Calculated properties

Crystal, Symmetry, Case, Theory, Remark, Result
Ba2NH, P-3m1, "As substituting for N, 1 in 9", DFT-LDA, -, theoretical width of the largest electronic gap close to EF 1.407 eV; theoretical energy of the lowest unoccupied state relative to the highest occupied state 1.407 eV
orthorhombic TaRh2, No. 63, "(001) slab, 9.7 Å film", DFT-LDA, -, density of states within about 0.2 eV of the Fermi energy 0.698 states/eV per atom
tetragonal Ag2CdSiSe4, No. 121, "substitutional Cu on the Cd site (CuCd), 1 in 4", BEEF-vdW, -, energy of substitution 1.2 eV
Zn3TaNb2F18, Immm, -, r²SCAN, -, E_f -2.9 eV per atom
Mg4AlTaO8, F-43m, -, r²SCAN, -, theoretical width of the largest electronic gap close to EF 4.902 eV; theoretical energy of the lowest unoccupied state relative to the highest occupied state 4.902 eV
orthorhombic Ag3TaSe2Te2, No. 35, "neutral missing Te atom (VTe), 32-atom cell", r²SCAN, -, theoretical width of the largest electronic gap close to EF 1.528 eV; theoretical energy of the lowest unoccupied state relative to the highest occupied state 1.528 eV
monoclinic Ti3B4, No. 12, "substitutional In on the Ti site (InTi) (7-fold site), 1 in 15", PET-OMAD-S (machine-learned potential), -, energy of substitution 3.5 eV
Ta3Mo5, R3m, "neutral Ta-on-Mo antisite (site 1 of 5), 32-atom cell", DFT-LDA, -, density of states within about 0.4 eV of the Fermi energy 0.593 states/eV per atom
tetragonal Hg2Zn2Se3Te, No. 115, "neutral Zn on the Se site (ZnSe) (next to 4 Zn), 32-atom cell, from the pure elements", r²SCAN, -, E_f 4.1 eV
tetragonal RbNaS, No. 129, "substitutional K on the Na site (KNa), 1 in 8", r²SCAN, -, length of lattice vector a 4.743 angstrom; length of lattice vector c 7.611 angstrom; avg. dopant–NN distance (4 neighbors) 2.970 angstrom; relative variation of the volume per atom 2.995 %
orthorhombic Bi3InSe6, No. 36, "substitutional Ga on the In site (GaIn), 1 in 4", r2SCAN+D3(BJ)-ATM, -, energy of substitution -0.1 eV
orthorhombic Pt13Ag3, No. 38, "neutral Pt on the Ag site (PtAg) (next to 2 Ag and 10 Pt), 32-atom cell, Pt-rich", HSE, doubtful: it includes the strain energy of another functional's geometry, E_f 0.2 eV
NbRu2Fe, Fm-3m, "neutral Nb-on-Ru antisite, 32-atom cell", r²SCAN, -, "avg. 1NN radial relaxation around the defect (+ outward, − inward) 0.034 angstrom; displacement d_max of the most displaced host atom 0.063 angstrom"
trigonal MgScIr2Ga2, No. 164, "(11-20) slab, 6.5 Å film", PET-OMat-S (machine-learned potential), -, E_surf 1.4 J/m²
BaMoF6, R-3, -, GGA-PBEsol, -, isotropic aggregate VS 2.041 km/s; Debye characteristic temperature from elastic data 238.5 K
monoclinic SbAlTe3, No. 11, -, DFT-LDA, doubtful: it includes the strain energy of another functional's geometry, E_f -0.1 eV per atom